At the HSE level, Zr$_\text{C}$ in diamond (carbon) (most favourable atomic arrangement for each defect charge) shows a min eig(P$_{ij}$), elastic dipole tensor, q = -1, E$_{F}$ − E$_{VBM}$ = 0 (positive for expansion) of 44.5 eV, a second-largest principal value of the elastic dipole tensor P$_{ij}$ at q = -1 with the Fermi level at the valence band edge (positive sign for expansion) of 44.5 eV and a P$_{max}$(q = -1, E$_{F}$ = E$_{VBM}$), largest eigenvalue of the elastic dipole tensor (positive = expansion) of 54.8 eV.
According to r2SCAN+rVV10, antipolar orthorhombic (Pbca) ZrO2 with Be on 3.12% of the cation sites and compensating vacancies on 1.56% of the O sites (clamped to the polar phase's (001) plane at -2% biaxial strain, in its own lowest orientation, one quasi-random Zr31BeO63 cell) has a cell volume divided by the number of cation sites of 33.81 Å³ and a mean biaxial stress (tension positive) of 1.1 GPa.
According to rev-vdW-DF2, the dissociation of adsorbed SiClOCH$_{3}$ into adsorbed SiOCH$_{3}$ and adsorbed Cl on the Si-terminated (021) surface of ZrSi$_{2}$ (c < a < b setting) (remark: not checked against measurements) has an energy of reaction with all species adsorbed separately of -0.75 eV.
At the PBEsol ΔSCF on r2SCAN+rVV10 geometries level, an O atom (in C11H10Co2O5; bonded to C) of the adsorbed product of the step CCTBA → CO* + C11H10Co2O5* (CCTBA dissociates at its Co-C bond) on bare Mo(110) slab (coverage 0.89 × 10¹⁴ cm⁻²) (remark: its lab check passed, but had no case like this; the product may have lower forms; a charge-transfer final state, so the main line may lie higher) shows an O 1s BE (vs. E$_{F}$, one-point calibration to experiment) of 532.73 eV.
According to harmonic transition-state theory on RPBE//rev-vdW-DF2, the reaction Ir(hfac)(CO)2* → Ir(CO)2* + hfac* on Ir(111) precovered with 7.4 Si per nm² (1.61 nm² cell, hfac: hexafluoroacetylacetonate) (remark: the surface itself rearranges; only an estimate, as no saddle converged; may be too fast, as any rise to the separated fragments isn't counted) has a log10 k$_{fwd}$ (s⁻¹) at 200 °C of -4.8, a log10 k$_{fwd}$ (s⁻¹) at 300 °C of -1.7 and a log10 k$_{fwd}$ (s⁻¹) at 400 °C of 0.4.
At the ωB97M-V//r2SCAN+rVV10 level, the reaction Ba(NMe2)2* → Ba vacancy + Ba(NMe2)2(g) at a top Ba atom (originally bonded to 7 F) on BaF2(111) (1.48 nm² cell) (remark: not checked against measurements) shows an energy required for desorption of the etch product of 5.27 eV.
At the r²SCAN level, diffusion of the pair of substitutional Zn and a vacancy on Al sites in bulk L12 Al3Sc (remark: not checked against measurements) shows a migration energy (E$_{m}$) of 1.08 eV.
According to rev-vdW-DF2//r2SCAN+rVV10, the reaction YBr2* + F* → Y vacancy + YFBr2(g) at a top Y atom (originally bonded to 8 F) on (010) facet of YF$_{3}$ (cell area 1.66 nm²) (remark: not checked against measurements) has an energy required for desorption of the etch product of 5.42 eV.
According to r2SCAN with semicore states, a Ga atom (bonded to 4 O at 1.82 to 1.88 Å) (the 3rd highest in coupling of 3 such) in amorphous InGaZnO_x (In/Ga/Zn molar ratio 1/4/1) (no defects, quench #3) (remark: such values missed their lab check; a learned potential made the glass) has a C_Q (e²qQ/h) of ⁷¹Ga of 12.7 MHz.
At the HSE level, a V_O–F complex near the m-HfO$_{2}$(001)/a-SiO$_{2}$ interface (1.5 Å from interface 1, on the monoclinic HfO$_{2}$ side) (remark: one site in one model; a metastable level; this method missed its lab check) shows a trap energy above the monoclinic HfO$_{2}$ valence band, +1/0 transition of 5.14 eV and a trap energy above the monoclinic HfO$_{2}$ valence band, 0/-1 transition of 4.70 eV.
At the PBEsol on rescaled r2SCAN geometries level, an excess fluorine atom in a-Ru$_{37}$Ta$_{37}$N$_{26}$ (no ZPVE, mean of per-cell values) (remark: not checked against measurements; for H in metallic glasses such barriers are mostly above the measured ones; a learned potential made the glass) shows an activation energy for permeation per atom relative to F$_{2}$ gas of -0.28 eV.
According to r²SCAN, a Zn atom (bonded to 4 O; 2.63 Å from the defect) at an O vacancy with one H 2.3 Å away (charge -1; as H on metal; the missing O was bonded to 1 Ga and 3 Zn; the metals nearest to the vacant site are Zn at 1.3 Å, Ga at 1.5 Å, Zn at 2.0 Å, Zn at 2.4 Å and Zn at 3.5 Å) in amorphous Ga-Zn oxide (Ga:Zn = 1:5) (remark: such values missed their lab check; a learned potential made the glass; metals trap two of the electrons, and in HSE06 such forms are almost never as stable as charge +1; the sign means little, as η is near 1) has a QCC C_Q for Zn-67 of -17.0 MHz and an asymmetry parameter η of the electric field gradient tensor of 0.90.
At the r²SCAN level, the P$_\text{C}$–Al$_\text{Si}$ pair in 4H-silicon carbide (4H polytype, charge 0, on the C site with 4 Si at 1.89 Å and the Si site with 4 C at 1.88 to 1.89 Å, atom: C with 3 Si at 1.85 Å and 1 Al at 1.94 Å, 1.9 Å from the defect) shows a ground-state Bader charge of C of -2.79 e and a change in C Bader charge relative to the perfect crystal of -0.06 e.
According to HSE06 on r2SCAN geometries, an O atom (bonded to 2 In and 1 Ga; 3.91 Å from the defect) at an O vacancy with one H 3.9 Å away (charge -1; as H on metal; the missing O was bonded to 2 In and 1 Zn; the metals nearest to the vacant site are Ga at 1.1 Å, Zn at 1.8 Å, Zn at 2.0 Å, In at 3.3 Å and Zn at 3.4 Å) in amorphous InGaZnO_x (In/Ga/Zn molar ratio 3/1/1) (remark: such values missed their lab check; a learned potential made the glass; it may ionize in a larger cell; metals trap two of the electrons, and in HSE06 such forms are almost never as stable as charge +1) has a C_Q(¹⁷O) of 5.67 MHz.
At the r2SCAN+rVV10 level, the reaction AlCl3(g) → AlCl2* + Cl* (dissociative adsorption; AlCl2 goes to the In atom and Cl to the N atom) at two bonded surface atoms (bare In and bare N) on clean InN(11-20) (1.40 nm² cell) shows a Al-In distance in the product between the atoms that were meant to bond of 2.61 Å and a Cl-N bond length of the newly formed bond in the product of 1.78 Å.
At the transition-state theory on r2SCAN+rVV10 level, the reaction Si-H + HCl → Si-Cl + H2 of one molecule with one Si-H bond in amorphous SiCN:H with a hydrogen content of 21 at.% (simulation cell Si$_{46}$N$_{32}$C$_{26}$H$_{28}$) (at one 1.49 Å bond picked for a low transition state and for a low product, with the attacked Si bonded to 1 H, 2 N and 1 C, and the leaving H to 1 Si) (remark: not checked against measurements; the glass is a bond-switching model; this glass's gap and easiest reactions may be those of defects; no tunnelling or back reaction) shows a log10 of the rate constant in s⁻¹ from the pre-reaction complex at 400 °C of 5.2, a log10 per-bond rate (s⁻¹, equilibrated with 1 bar of gas, 400 °C) of -0.3, a log10 of the rate constant in s⁻¹ from the pre-reaction complex at 900 °C of 8.5 and a log10 per-bond rate (s⁻¹, equilibrated with 1 bar of gas, 900 °C) of 2.5.
According to PBEsol on r2SCAN geometries, one impact of a neutral 25 eV C atom on bare Si(100), with buckled dimers (p(2×2)) (incident along the normal, on a line that passes 1.79 Å from Si at the top and 0.84 Å from Si 1.4 Å below the top, slab at 0 K) (remark: not checked against measurements; not converged with the k-mesh; one trajectory, not a mean; too near zero to tell its sign) has a lasting ΔE: relaxed slab with C and whatever it lost, at rest, minus pristine slab and free C of -1.84 eV.
According to r²SCAN, a vacancy of Cd next to interstitial H in zinc-blende CdTe (F-43m) (in its lowest form at each charge) (remark: not checked against measurements) has a trace of the relaxation volume tensor for q = -1, E$_{F}$ at the VBM of -18.5 Å³, a V$_{rel}$ (q = -1, E$_{F}$ = CBM) of -31.2 Å³, a change in formation energy per unit tensile biaxial strain in the (001) plane for charge state -1 with the Fermi level at the valence band maximum of 30 meV/%, a rate of change of the formation energy with uniaxial-stress tensile strain along [110], q = -1, Fermi energy at the valence band edge, lowest value over orientations of 11 meV/% and a max. dE_f/dε over orientations (uniaxial stress ∥ [110], tensile ε > 0, q = -1, E$_{F}$ = E$_{VBM}$) of 19 meV/%.
According to DD-r2SCAN, Ir$_\text{Ga}$ in zinc-blende gallium arsenide (F$\bar{4}$3m) (total magnetic moment 2 μB for q = 0 and 3 μB for q = -1) (remark: the spin is unsure; the carrier changes its orbital on the way; such barriers missed their lab check, and real ones can be far lower) has a classical electron capture barrier at charge 0 from the configuration coordinate diagram of 0.25 eV, a Marcus barrier height for electron trapping at the defect with charge 0 of 0.26 eV and a Marcus activation energy for hole capture by the defect in charge state -1 of 0.95 eV.
According to r2SCAN+rVV10, antipolar orthorhombic (Pbca) HfO2 with Y on 6.25% of the cation sites and compensating vacancies on 1.56% of the O sites (clamped to the polar phase's (001) plane at -2% biaxial strain, in its own lowest orientation, one quasi-random Hf30Y2O63 cell) (remark: not checked against measurements) has a film energy relative to the polar orthorhombic phase (Pca2_1) film of -42.6 meV per formula unit.
At the harmonic transition-state theory on optB88-vdW//rev-vdW-DF2 level, CH$_{2}$C(C)CH$_{2}$* → CH$_{2}$CC* + CH$_{2}$* on Al-terminated Ni$_{2}$Al$_{3}$(10$\bar{1}$1) (remark: the same calculation in rev-vdW-DF2 missed its lab check on barriers) shows a log10 k$_{fwd}$ (s⁻¹) at 200 °C of -1.4, a log10 k$_{fwd}$ (s⁻¹) at 300 °C of 1.3, a log10 k$_{fwd}$ (s⁻¹) at 400 °C of 3.2 and a log10 of the reverse rate coefficient in s⁻¹ per surface site at 300 °C, for unit coverages of the reacting species of 2.2.
According to r²SCAN, the O$_\text{P}$–N$_\text{P}$ pair in zinc-blende gallium phosphide (charge -1, C1 symmetry, local vibrational mode: the 4th highest of 5) (remark: the cell may be too small) has a harmonic wavenumber of 451 cm⁻¹, a harmonic LVM frequency with the defect's ¹⁶O replaced by ¹⁸O of 450 cm⁻¹ and a ν̃_harm (¹⁴N → ¹⁵N at the defect's N) of 439 cm⁻¹.
According to ωB97X-D3(BJ), gaseous Te(NH2)(NHtBu)⁺ (doublet, cation of: amido(tert-butylamido)tellurium) (remark: the ion is at best metastable) has a minimum center–ligand bond length r(Te–N) of 1.939 Å, a longest Te–N distance from the central atom to a ligand of 1.960 Å and a N-Te-N bond angle of 92 degrees.
At the DD-r2SCAN level, the V$_\text{Si}$–P$_\text{Si}$ pair in zinc-blende SiGe (F$\bar{4}$3m) (alloy with ordered site occupancy, spin-only moment 1 μ_B at charge state 0, 2 μ_B at charge state -1) (remark: the spin is unsure; the same atoms are lower as another defect; such values missed their lab check) shows a reorganisation energy λ for q = 0, starting at the q = -1 equilibrium geometry of 0.11 eV, a S (q = 0, from the q = -1 geometry) of 8.4, an energy of the effective phonon mode at charge 0, 1D configuration coordinate for the 0/-1 transition of 13 meV, a reorganisation energy λ for q = -1, starting at the q = 0 equilibrium geometry of 0.13 eV, a S (q = -1, from the q = 0 geometry) of 9.2 and an energy of the effective phonon mode at charge -1, 1D configuration coordinate for the 0/-1 transition of 14 meV.